We ran PBEsol on GaPdZr<sub>2</sub> (P4/mmm) and found that its resistivity ρ at 300 K is 24.6 μΩ·cm.
We ran r2SCAN on RuPtAl2 (P4/mmm) and found that its average volume per atom is 13.6 A^3/atom.
When Cu<sub>2</sub>HgSe<sub>3</sub>SnTe (Cm) is calculated with PBEsol, the highest phonon frequency at q = 0 for the cell used in the calculation is 216.9 cm⁻¹ and the ΔE<sub>mix</sub> vs. I-42m Cu<sub>2</sub>HgSnTe<sub>4</sub> and I-42m Cu<sub>2</sub>HgSnSe<sub>4</sub> is 7.704 meV atom⁻¹.
When ClLi<sub>4</sub>N (R-3m) (-1% equibiaxial strain in (0001)) is calculated with PBE0@PBE, the theoretical bandgap is 3.52 eV.
We ran optB88-vdW on Cu7Ge (Fm-3m) (+1.5% shear strain between [110] and [001]) and found that its density of states N(E) averaged over approximately E<sub>F</sub> ± 0.2 eV is 0.267 states/eV per atom, its energy relative to the unstrained structure is 0.608 meV atom⁻¹ and its shear stress is 1.073 GPa.
We ran r2SCAN on Cs<sub>2</sub>KRbSSe (I2<sub>1</sub>2<sub>1</sub>2<sub>1</sub>) and found that its E<sub>f</sub> is -1.24 eV/atom.
When CuLiTi<sub>4</sub> (Cmmm) (keeping the Zr<sub>4</sub>LiCu lattice) is calculated with PBEsol, the density of states N(E) averaged over approximately E<sub>F</sub> ± 0.2 eV is 0.906 states/eV per atom.
We ran r2SCAN on Ge<sub>2</sub>PTi<sub>3</sub>Zr<sub>3</sub> (P-62m) (remark: doubtful) and found that its phonon-limited basal-plane resistivity at 300 K is 112.6 μΩ·cm, its phonon-induced electrical resistivity in the c direction at 300 K is 18.44 μΩ·cm, its λ<sub>ep</sub> is 0.106 and its mean free path l<sub>e</sub> of conduction electrons at 300 K is 13.21 nm.
We ran r2SCAN+D3(BJ) on 1T-silicon ditelluride (P-3m1) (+1% [11-20] uniaxial strain) (remark: without LO-TO splitting) and found that its maximum zone-center phonon frequency (no LO-TO splitting) is 332 cm⁻¹.
We ran PBEsol on C<sub>3</sub>GeSi<sub>4</sub> (P-43m) (+1.6% equibiaxial strain in (001)) (remark: without LO-TO splitting) and found that its maximum zone-center phonon frequency (no LO-TO splitting) is 642 cm⁻¹.
When MgN<sub>2</sub>Zr (R-3m) ((0001)-plane biaxial strain: -3%, cell clamped out of plane) is calculated with PBEsol0, the theoretical bandgap is 2.39 eV.
We ran Stillinger-Weber (force field) on Hg<sub>2</sub>S<sub>3</sub>Se<sub>2</sub>Zn<sub>3</sub> (R3m) (remark: without LO-TO splitting) and found that its maximum zone-center phonon frequency (no LO-TO splitting) is 448 cm⁻¹.
We ran PET-OMAD-S (machine-learned potential) on Pt2Mo-type Ni<sub>2</sub>V (+1% [001] uniaxial strain) (remark: without LO-TO splitting) and found that its maximum zone-center phonon frequency (no LO-TO splitting) is 278 cm⁻¹.
When AlCuHfNi (F-43m) is calculated with HSE06 (remark: doubtful: it includes the strain energy of another functional's geometry), the E<sub>f</sub> is -0.51 eV/atom.
When corundum divanadium trioxide (-3% equibiaxial strain in (10-10)) is calculated with HSE06 (remark: doubtful), the energy relative to the unstrained structure is 19.44 meV atom⁻¹ and the ⟨σ<sub>∥</sub>⟩ (tension positive) is -10.27 GPa.
We ran MACE-MPA-0 (machine-learned potential) on S<sub>2</sub>Se<sub>2</sub>TeZn<sub>5</sub> (R3m) (+3% equibiaxial strain in (10-10)) (remark: without LO-TO splitting) and found that its maximum zone-center phonon frequency (no LO-TO splitting) is 284 cm⁻¹.
We ran PBEsol on Cu<sub>2</sub>ORb<sub>2</sub>Se (Amm2) (remark: without LO-TO splitting) and found that its maximum zone-center phonon frequency (no LO-TO splitting) is 602 cm⁻¹.
We ran TASK on Mg<sub>2</sub>RaS<sub>2</sub>Te (Immm) (remark: doubtful) and found that its reciprocal of the direction-averaged inverse hole effective mass is 0.505 m_e.
We ran MS2 on GaSn (P-6m2) and found that its average volume per atom is 22.3 A^3/atom.
We ran PBEsol on TiSi2-type titanium digermanide (+2% equibiaxial strain in (100)) (remark: without LO-TO splitting) and found that its maximum zone-center phonon frequency (no LO-TO splitting) is 287 cm⁻¹.
When CaNi2Si (R-3m) is calculated with WC (remark: doubtful: it includes the strain energy of another functional's geometry), the E<sub>f</sub> is -0.55 eV/atom.
When HfPtS<sub>4</sub> (P-3m1) (-1% equibiaxial strain in (0001)) is calculated with LDA, the frequency of the lowest Γ-point optical mode (negative values denote imaginary frequencies) is 32.68 cm⁻¹.
When Ag<sub>2</sub>S<sub>4</sub>SiSr (I222) is calculated with PET-MAD-S 1.6+D3(BJ) (machine-learned potential) (remark: without LO-TO splitting), the maximum zone-center phonon frequency (no LO-TO splitting) is 511 cm⁻¹.
We ran PBEsol on MgCdZnS3 (Cm) and found that its transverse sound velocity v<sub>t</sub> of the polycrystalline aggregate is 2.413 km/s and its Debye temperature from elastic constants is 288.1 K.
We ran MACE-MPA-0 (machine-learned potential) on pyrochlore Lu2Zr2O7 (Fd-3m) and found that its E<sub>f</sub> is -3.57 eV/atom.
When AlBa<sub>2</sub>Rh<sub>2</sub> (R-3m) is calculated with SevenNet-0 (machine-learned potential) (remark: without LO-TO splitting), the maximum zone-center phonon frequency (no LO-TO splitting) is 298 cm⁻¹.
We ran r2SCAN on MgO<sub>6</sub>RuSi<sub>2</sub> (C2/m) and found that its bulk modulus B is 120 GPa.
We ran HSE06 on I<sub>5</sub>In<sub>2</sub>Tl<sub>3</sub> (C2/m) and found that its average volume per atom is 44.3 A^3/atom.
We ran PBEsol on Zn2Al (Fm-3m) and found that its density of states N(E) averaged over approximately E<sub>F</sub> ± 0.2 eV is 0.329 states/eV per atom, its Fermi velocity averaged over the Fermi surface is 12.42 10⁵ m/s, its polarization-averaged intraband plasma energy is 8.850 eV and its ρ × λ (directional average) is 8.067 10⁻¹⁶ Ω m².
When Ca4N2ClI (P-6m2) is calculated with LDA (remark: without LO-TO splitting), the maximum zone-center phonon frequency (no LO-TO splitting) is 510 cm⁻¹.
We ran vdW-DF2 on RhTa<sub>5</sub> (P4/mmm) and found that its density of states N(E) averaged over approximately E<sub>F</sub> ± 0.4 eV is 0.928 states/eV per atom.
When Ba<sub>4</sub>CaS<sub>5</sub> (I4/mmm) is calculated with r2SCAN, the average volume per atom is 31.4 A^3/atom.